{"compound": "copper dialuminide (CuAl2)", "space_group": "#140", "system": "0.2 at.% excess Al", "method": "r²SCAN + dilute-defect thermodynamics", "remark": "this method missed its lab check on diffusion in compounds; a lower path may exist", "Q_eff ⊥ c (300 °C, Cu antisite-vacancy pair, formation + migration) [eV]": 3.41, "total effective activation energy for diffusion perpendicular to the c axis by vacancy pairs (divacancies) at 300 °C, formation plus migration [eV]": 2.55}